compound, system, theory, remark, reaction threshold energy from thermochemistry at 0 K [eV]
gas-phase ion-pair formation e⁻ + WPhCl5 → WCl5⁻ + Ph⁺ + e⁻, -, PBE0-D3(BJ)//ωB97X-D3(BJ), not checked against measurements, 6.40
gas-phase dissociative electron attachment e⁻ + SeH(iPr) → Se(iPr)⁻ + H, -, ωB97M-V//ωB97X-D3(BJ), not checked against measurements, 1.37
gas-phase EI fragmentation pathway WCl₄Br + e⁻ → WCl₄ + Br⁺ + 2e⁻, -, B2GP-PLYP-D3(BJ)//ωB97X-D3(BJ), not checked against measurements, 14.00
the gas-phase dissociative ionization e⁻ + Sn(NCO)4 → Sn(NCO)3 + NCO⁺ + 2 e⁻, -, B2GP-PLYP-D3(BJ)//ωB97X-D3(BJ), not checked against measurements, 15.39
the gas-phase dissociative electron attachment e⁻ + Hf(MeCp) → Hf + MeCp⁻, -, B2GP-PLYP-D3(BJ)//ωB97X-D3(BJ), not checked against measurements; spin-contaminated; an atom's spin-orbit lowering may be too small, 2.62
F⁻ production by DEA to gas-phase MoOFCl with MoOCl as the neutral fragment, -, PBE0-D3(BJ)//ωB97X-D3(BJ), not checked against measurements, 2.29
gas-phase dissociative ionization e⁻ + Ti(NMe2)2(OH) → Ti(NMe2)(OH) + NMe2⁺ + 2 e⁻, -, PBE0-D3(BJ)//ωB97X-D3(BJ), "not checked against measurements; a ground state's spin is unsure; the ion is taken intact, though it has a lower isomer", 12.13
gas-phase ion-pair formation e⁻ + ZrCl3(NHMe) → ZrCl2(NHMe)⁺ + Cl⁻ + e⁻, -, ωB97M-V//ωB97X-D3(BJ), not checked against measurements, 8.35
gas-phase dissociative electron attachment e⁻ + GaH2(OiPr) → GaH2 + OiPr⁻, -, r2SCAN-D4//ωB97X-D3(BJ), not checked against measurements, 2.21
the gas-phase dissociative electron attachment e⁻ + MoO2(OMe) → MoO2⁻ + OCH3, -, r2SCAN-D4//ωB97X-D3(BJ), not checked against measurements, 2.38
gas-phase dissociative ionization e⁻ + CuCp(N2) → Cu(N2)⁺ + Cp + 2 e⁻, -, r2SCAN-D4//ωB97X-D3(BJ), not checked against measurements, 10.74
"e + GeCl₂(OH) → Cl + GeCl(OH)+ + 2e (dissociative ionization, gas phase)", -, r2SCAN-D4//ωB97X-D3(BJ), not checked against measurements, 11.86
the gas-phase dissociative electron attachment e⁻ + GaCpMe2 → GaMe2 + Cp⁻, -, ωB97M-V//ωB97X-D3(BJ), not checked against measurements, 1.13
"dissociative electron ionisation of isolated C₂HF₅ (products: CF₃, CHF₂⁺, 2 e⁻)", parent molecule: pentafluoroethane, B2GP-PLYP-D3(BJ)//ωB97X-D3(BJ), this method's mean absolute error is over its lab check's limit, 12.65
gas-phase dissociative ionization e⁻ + MnMe(CO) → Mn(CO)⁺ + CH3 + 2 e⁻, -, ωB97M-V//ωB97X-D3(BJ), not checked against measurements; a structure keeps a stray imaginary mode, 9.04
"dissociative attachment of a free electron to CF₃NO (gas phase, products CF₂NO⁻ and F)", parent molecule: trifluoronitrosomethane, PBE0-D3(BJ)//ωB97X-D3(BJ), not checked against measurements, 2.12